| Crystal | Case | Method | Remark | Bader charge of the Ca atom (defect charge +1) [e] |
|---|---|---|---|---|
| zinc-blende GaSb | Ca incorporated on the Ga sublattice (Ca(Ga)) | r2SCAN+rVV10 | this charge state isn't settled | 1.38 |